According to DFT-LDA, a film with its surfaces parallel to the (010) planes of GeNi<sub>4</sub>Si (about 10 Å thick (on the ordered crystal's own axes), with Sn for the outermost Ge) has a WF of 4.73 eV.
At the PET-OMat-S (machine-learned potential) level, RuPdSi4 [R-3m] shows a ΔH<sub>f</sub> of -0.28 eV atom⁻¹.
At the GGA-PBEsol level, the trigonal praseodymium(III) oxide(0001) surface [P-3m1] (5.9 Å film) shows a mean distance to the closest neighbouring atom of 2.341 Å, a z<sub>max</sub> − z<sub>min</sub> of the slab's atomic positions of 4.125 Å and a minimum interatomic distance of 2.276 Å.
At the GGA-PBE level, monoclinic CNZr<sub>2</sub> [C2/m] shows a density of states N(E) averaged over approximately E<sub>F</sub> ± 0.4 eV of 0.286 states/eV per atom.